Calculated properties

| Crystal | Symmetry | System | Functional | Remark | Substitution energy [eV] |
|---|---|---|---|---|---|
| trigonal Al4 S2 Se1 Te1 | #156 | zinc substitutional on aluminum (site 3 of 4), 1 in 16 | PBE+D3(BJ) | - | 0.88 |
| HgZnS2 | P3m1 | Sb substituting for Hg (site 2 of 3), 1 in 9 | DFT (PBE) | doubtful | 0.97 |
| L12-ordered NiPt3 | - | manganese substitutional on nickel, 1 in 8 | SevenNet-0 (machine-learned potential) | - | -0.90 |
| orthorhombic Mo1 Se8 W3 | #25 | sulfur substitutional on selenium (site 3 of 4), 1 in 16 | PET-OMat-S+D3(BJ) (machine-learned potential) | - | -0.58 |
| beta-Si3N4 | - | germanium substitutional on silicon, 1 in 12 | PW91 | doubtful: it includes the strain energy of another functional's geometry | 2.60 |
| monoclinic Ge2 Si3 | #12 | indium substitutional on germanium (next to 3 Ge and 1 Si), 1 in 12 | BLYP | doubtful: it includes the strain energy of another functional's geometry | 0.79 |
| trigonal Ge1 N2 Zn1 | #156 | antimony substitutional on germanium, 1 in 9 | DFT (PBE) | doubtful | 2.13 |
| InGa4P2As3 | R3m | Ge substituting for In, 1 in 4 | DFT (PBE) | - | 0.60 |